TiPt3S3Se5 (Cm, No. 8), neutral sulfur-on-selenium antisite (SSe) (site 2 of 5), 24-atom cell, from the pure elements by r2SCAN+D3(BJ) => energy of formation -0.17 eV
(1 0 1)-oriented Rb2TeO2F4 surface (I4/m, No. 87), 15.3 Å film by r²SCAN => electron affinity χ 2.56 eV
LaAuZnAs2 (P3m1, No. 156), neutral arsenic-on-zinc antisite (AsZn), 45-atom cell by r²SCAN => mean radial displacement of the defect's first coordination shell (positive outward) 0.151 angstrom, maximum atomic displacement in the host lattice 0.205 angstrom
Sr2Ca2Bi2S (I4/mmm), (100) surface, 10.3 Å film by HSE12 => theoretical band gap 1.22 eV
(11-20)-oriented ScAgTe2 surface (P-3m1, No. 164), 10.4 Å film by r²SCAN => electron affinity χ 4.38 eV
(0 1 0)-oriented Sc2Ni2Si surface (C2/c, No. 15), 7.5 Å film by AM05 (remark: doubtful: it includes the strain energy of another functional's geometry) => specific surface energy 2.02 J/m^2
ordered Cd0.5Zn0.5Se0.75Te0.25 (C2, No. 5), mercury-for-zinc substitution (HgZn), 1 in 8 by HSE06 => theoretical widest DOS gap near the Fermi level EF 1.585 eV, theoretical energy of the lowest unoccupied state relative to the highest occupied state 1.585 eV
Sc2Au4ZnGa (R-3m), (10-10) surface, 5.3 Å film by HSE06 => workfunction 4.39 eV
PdTl2F6 (Fm-3m), (110) surface, 9.0 Å film by HSE03 => theoretical minimum vertical band gap 3.498 eV
titanium trialuminide (R-3m, No. 166), neutral titanium-site vacancy (VTi), 36-atom cell by TM => density of electronic states g(E) within roughly 0.4 eV on either side of the Fermi level 0.548 states/eV per atom
KPbP (P63mc, No. 186), neutral phosphorus-on-lead antisite (PPb), 24-atom cell, from the pure elements by HSE06 (remark: doubtful: it includes the strain energy of another functional's geometry) => energy of formation 0.99 eV
Ta7V6 (R-3m, No. 166) by HSE12 => density of electronic states g(E) within roughly 0.4 eV on either side of the Fermi level 0.585 states/eV per atom
(1 1 1)-oriented PdIn2 surface (Fm-3m, No. 225), 18.3 Å film by HSE06 => workfunction 3.99 eV
IrGeP (Pmn21, No. 31), neutral germanium-site vacancy (VGe), 24-atom cell, from the pure elements by LDA (remark: doubtful: it includes the strain energy of another functional's geometry) => energy of formation 2.99 eV
(0 0 1)-oriented Rh5In6 surface (Immm, No. 71), 13.6 Å film by HSE06 => density of electronic states g(E) within roughly 0.2 eV on either side of the Fermi level 0.322 states/eV per atom
Na2Ba2UO2S4 (P-1, No. 2) by DD-r2SCANH => theoretical widest DOS gap near the Fermi level EF 3.146 eV, theoretical energy of the lowest unoccupied state relative to the highest occupied state 3.146 eV
Hf2Pt9Bi (P4/mmm) by HISS => density of electronic states g(E) within roughly 0.4 eV on either side of the Fermi level 0.257 states/eV per atom
ordered Hg0.4Zn0.6Se (Cm, No. 8) by HSE06 => theoretical widest DOS gap near the Fermi level EF 0.721 eV, theoretical energy of the lowest unoccupied state relative to the highest occupied state 0.721 eV
Zr2Co2Al (Immm), (010) surface, 15.6 Å film by OFR2 (remark: doubtful: it includes the strain energy of another functional's geometry) => specific surface energy 2.17 J/m^2
HAlSO5 (C2/c, No. 15) by DD-RSH-CAM => theoretical widest DOS gap near the Fermi level EF 11.12 eV, theoretical energy of the lowest unoccupied state relative to the highest occupied state 11.12 eV
CdI2-type stannic selenide, beryllium-for-tin substitution (BeSn), 1 in 9 by r2SCAN+D3(BJ) => energy of substitution 2.30 eV
SrH4N2 (I41/amd), (001) surface, 8.2 Å film by HSE06 => slab thickness between the outermost nuclei 6.541 angstrom, shortest interatomic distance d_min 1.021 angstrom
AlB2-type titanium diboride (P6/mmm, No. 191), lanthanum-for-titanium substitution (LaTi), 1 in 8 by AM05 => density of electronic states g(E) within roughly 0.4 eV on either side of the Fermi level 0.174 states/eV per atom
VInF3 (C2/m, No. 12) by HSEsol => theoretical band gap 0.00 eV
Sc2AlN3, slab cut parallel to the (100) plane, about 11 Å thick ({211} on the underlying cubic axes), with In for the outermost Sc by PBEsol => workfunction 5.05 eV
(1 0 0)-oriented sodium aluminum iodide surface (I-4, No. 82), 7.1 Å film by HSE06 => specific surface energy 0.01 J/m^2
ordered Cs0.5Rb1.5NaAs (P3m1, No. 156) by HSE06 => enthalpy of formation -0.37 eV atom⁻¹
(1 0 0)-oriented NaAg2AsO4 surface (I-42m, No. 121), 9.9 Å film by HISS => theoretical minimum vertical band gap 3.011 eV
Li4SrBi2 (R-3m), neutral Sr vacancy, 49-atom cell, from the pure elements by PET-OMat-S (machine-learned potential) => energy of formation 2.89 eV
TiS2, Ta substituting for Ti in a sheet, 25% Ta by r²SCAN => workfunction 5.54 eV
MgY2Ni (P4/mmm, No. 123) by PBEsol => stiffness matrix element C33 58.70 GPa, stiffness matrix element C44 35.01 GPa, Poisson's ratio (Voigt–Reuss–Hill average) 0.295
(0 1 0)-oriented Ni7Zn3 surface (C2/m, No. 12), 7.2 Å film by r²SCAN => density of electronic states g(E) within roughly 0.2 eV on either side of the Fermi level 0.773 states/eV per atom, spin polarisation in the vicinity of the Fermi level -51.65 %, highest spin magnetic moment among all atomic sites 0.840 Bohr magnetons